Computed values

gas-phase reaction e + CdS → S⁺ + Cd + 2e by PBE0-D3(BJ)//ωB97X-D3(BJ) (remark: not checked against measurements) → thermochemical threshold Eth(0 K) 11.47 eV
electron-impact ion-pair formation from gas-phase TaCl4(O2CH) yielding TaCl4⁺ and O2CH⁻ by B2GP-PLYP-D3(BJ)//ωB97X-D3(BJ) (remark: not checked against measurements) → thermochemical threshold Eth(0 K) 7.93 eV
the gas-phase ion-pair formation e⁻ + Co(iPr-amd) → Co⁻ + iPr-amd⁺ (rearranged) + e⁻, iPr-amd: N,N'-diisopropylacetamidinato by PBE0-D3(BJ)//ωB97X-D3(BJ) (remark: not checked against measurements) → thermochemical threshold Eth(0 K) 7.71 eV
electron-capture-induced dissociation of vapor-phase Ag(PH3) into PH3 and Ag⁻ by B2GP-PLYP-D3(BJ)//ωB97X-D3(BJ) (remark: not checked against measurements) → thermochemical threshold Eth(0 K) -0.93 eV
the gas-phase dissociative electron attachment e⁻ + GaH3(NHMe2) → GaH2(NHMe2)⁻ (as loosely held pieces) + H by CCSD(T)//ωB97X-D3(BJ) (remark: not checked against measurements) → thermochemical threshold Eth(0 K) 3.01 eV
gas-phase DI channel e⁻ + CuFCl → 2e⁻ + CuCl⁺ + F by CCSD(T)//ωB97X-D3(BJ) (remark: not checked against measurements) → thermochemical threshold Eth(0 K) 13.48 eV
gas-phase dissociative ionization e⁻ + MoCp2H2 → MoCp2H + H⁺ + 2 e⁻ by r²SCAN-D4//ωB97X-D3(BJ) (remark: not checked against measurements) → thermochemical threshold Eth(0 K) 16.38 eV
gas-phase electron-impact dissociative ionization e + CHF2CF2CH2F → CH2FCF2⁺ + CHF2 + 2e, parent molecule: 1,1,2,2,3-pentafluoropropane by r²SCAN-D4//ωB97X-D3(BJ) → thermochemical threshold Eth(0 K) 11.92 eV
gas-phase dissociative electron attachment e⁻ + Zn(OH)(dmap) → Zn(OH)⁻ + dmap, dmap: 1-dimethylamino-2-propoxo by B2GP-PLYP-D3(BJ)//ωB97X-D3(BJ) (remark: not checked against measurements) → thermochemical threshold Eth(0 K) 2.88 eV
electron-induced dipolar dissociation of gaseous TaH2Cl2 into Cl⁻ and TaH2Cl⁺ by ωB97M-V//ωB97X-D3(BJ) (remark: not checked against measurements) → thermochemical threshold Eth(0 K) 9.20 eV
dissociation of an isolated SbOCl3 molecule into SbCl3 and O⁻ upon capture of a free electron by B2GP-PLYP-D3(BJ)//ωB97X-D3(BJ) (remark: not checked against measurements) → thermochemical threshold Eth(0 K) 0.91 eV
gas-phase ion-pair formation e⁻ + TiCl2(NMe2)2 → TiCl(NMe2)2⁺ + Cl⁻ + e⁻ by PBE0-D3(BJ)//ωB97X-D3(BJ) (remark: not checked against measurements) → thermochemical threshold Eth(0 K) 7.46 eV
gas-phase DI channel e⁻ + HfCl4(OH2) → 2e⁻ + HfCl3(OH2)⁺ + Cl by r²SCAN-D4//ωB97X-D3(BJ) (remark: not checked against measurements) → thermochemical threshold Eth(0 K) 11.23 eV
gas-phase negative ion formation via e⁻ + TiCl2(NH2)2 → TiCl(NH2)2⁻ + Cl by PBE0-D3(BJ)//ωB97X-D3(BJ) (remark: not checked against measurements; a ground state's spin is unsure) → thermochemical threshold Eth(0 K) 3.67 eV
dissociation of an isolated TaFCl molecule into TaCl and F⁻ upon capture of a free electron by CCSD(T)//ωB97X-D3(BJ) (remark: not checked against measurements; includes a large, rough spin-orbit shift; a ground state's spin is unsure) → thermochemical threshold Eth(0 K) 3.23 eV
gas-phase dissociative ionization e⁻ + Nb(NEt2) → Nb + NEt2⁺ (rearranged) + 2 e⁻ by ωB97M-V//ωB97X-D3(BJ) (remark: not checked against measurements) → thermochemical threshold Eth(0 K) 8.38 eV
gas-phase dissociative electron attachment e⁻ + tBuNH2 → NHtBu⁻ + H, parent molecule: tert-butylamine by CCSD(T)//ωB97X-D3(BJ) (remark: not checked against measurements) → thermochemical threshold Eth(0 K) 3.45 eV
gas-phase dissociative electron attachment e⁻ + Me2O → CH2OMe + H⁻, parent molecule: dimethyl ether by r²SCAN-D4//ωB97X-D3(BJ) (remark: not checked against measurements) → thermochemical threshold Eth(0 K) 3.18 eV
gas-phase ion-pair formation e⁻ + Nb(NtBu)Cl3 → NbCl3⁻ + NtBu⁺ (rearranged) + e⁻ by PBE0-D3(BJ)//ωB97X-D3(BJ) (remark: not checked against measurements; the double hybrid and the other functionals disagree) → thermochemical threshold Eth(0 K) 9.30 eV
the gas-phase dissociative electron attachment e⁻ + SiH2I → SiHI + H⁻ by CCSD(T)//ωB97X-D3(BJ) (remark: not checked against measurements) → thermochemical threshold Eth(0 K) 1.77 eV
dissociative electron ionisation of isolated Ga(NCO) (products: Ga, NCO⁺, 2 e⁻) by CCSD(T)//ωB97X-D3(BJ) (remark: not checked against measurements) → thermochemical threshold Eth(0 K) 16.33 eV
gas-phase ion-pair formation e⁻ + Ru(EtCp)Me(CO) → Ru(EtCp)Me⁻ + CO⁺ + e⁻ by B2GP-PLYP-D3(BJ)//ωB97X-D3(BJ) (remark: not checked against measurements; a ground state's spin is unsure) → thermochemical threshold Eth(0 K) 15.84 eV
gas-phase dissociative electron attachment e⁻ + HfCl3(OMe) → HfCl3 + OCH3⁻ by B2GP-PLYP-D3(BJ)//ωB97X-D3(BJ) (remark: not checked against measurements) → thermochemical threshold Eth(0 K) 3.98 eV
dissociative electron capture by C5F10O in the gas phase giving (CF3)2CFCO + CF3⁻, parent molecule: perfluoro(3-methyl-2-butanone) by B2GP-PLYP-D3(BJ)//ωB97X-D3(BJ) (remark: not checked against measurements) → thermochemical threshold Eth(0 K) 1.66 eV